DFT results

Crystal & Space group & Case & Theory & Remark & Result \\
\hline
cubic W31Zn & Fm-3m, no. 225 & isolated Zn impurity & r2SCAN meta-GGA & - & dopant solution energy 1.17 eV; dopant ΔH_sol at saturation 1.17 eV; change in supercell volume induced by a single dopant atom -1.7 Å³; binding energy E_bind between a dopant atom and a vacancy 0.32 eV \\
cubic Ti15NbN16 & Im-3m, no. 229 & isolated Nb impurity & r2SCAN meta-GGA & - & dopant solution energy -1.21 eV; dopant ΔH_sol at saturation 0.42 eV; change in supercell volume induced by a single dopant atom 2.8 Å³; binding energy E_bind between a dopant atom and a vacancy 0.14 eV \\
tetragonal ordered Zr2Ge0.125Si0.875 & I422, no. 97 & isolated Ge impurity & r2SCAN meta-GGA & - & dopant solution energy -2.41 eV; dopant ΔH_sol at saturation 0.01 eV; change in supercell volume induced by a single dopant atom 1.8 Å³; binding energy E_bind between a dopant atom and a vacancy 0.10 eV \\
orthorhombic Hf24PbSi15 & Imm2, no. 44 & isolated Pb impurity & r2SCAN meta-GGA & - & dopant solution energy 1.37 eV; dopant ΔH_sol at saturation 1.37 eV; change in supercell volume induced by a single dopant atom 12.9 Å³; binding energy E_bind between a dopant atom and a vacancy 0.78 eV \\
AlTi15N16 & Im-3m & dilute Al solute & r2SCAN meta-GGA & - & dopant solution energy -1.26 eV; dopant ΔH_sol at saturation 0.97 eV; change in supercell volume induced by a single dopant atom -2.0 Å³; binding energy E_bind between a dopant atom and a vacancy -0.09 eV \\
tetragonal Pt15ZnSi8 & I-4m2, no. 119 & isolated Zn impurity & r2SCAN meta-GGA & with the Zn on Si & dopant solution energy -1.04 eV; dopant ΔH_sol at saturation 0.01 eV; change in supercell volume induced by a single dopant atom 1.8 Å³; binding energy E_bind between a dopant atom and a vacancy -0.23 eV \\
Ta24W7Pt & Fm-3m & dilute Pt solute & r2SCAN meta-GGA & - & dopant solution energy -1.88 eV; dopant ΔH_sol at saturation 0.10 eV; change in supercell volume induced by a single dopant atom -1.9 Å³ \\
Y15ZrSi16 & Cmm2 & dilute Zr solute & r2SCAN meta-GGA & - & dopant solution energy -1.35 eV; dopant ΔH_sol at saturation 0.42 eV; change in supercell volume induced by a single dopant atom -9.2 Å³; binding energy E_bind between a dopant atom and a vacancy 0.05 eV \\